DFT results

formula	system	functional	remark	energy to release F to an interstitial site 5.5 Å into amorphous Al2O3, Fermi level at the VBM of amorphous ZrO2 [eV]	E_b (positive if bound) vs. interstitial F 5.5 Å into amorphous Al2O3, E_F at mid-gap of amorphous ZrO2 [eV]
an O vacancy with added F near the interface of amorphous ZrO2 on amorphous Al2O3	0.1 Å into the amorphous Al2O3 from interface 1	DFT-HSE06	one site in one model; includes a wider rearrangement of the stack; a lower structure may be missing; not checked against measurements	2.55	1.77